Calculated properties

L10 CoPt (P4/mmm) by r2SCAN (remark: doubtful: it includes the strain energy of another functional's geometry) => energy relative to the CsCl type structure -125.7 meV/atom
CuZr (Cmcm) by EAM (force field) (remark: doubtful: it relaxed to a cell whose proportions differ from the given one's by over 8%) => energy relative to the CsCl type structure 90.05 meV/atom
FePt (R-3m) by LDA (VWN) (remark: doubtful: it includes the strain energy of another functional's geometry) => energy relative to the CsCl type structure -99.60 meV/atom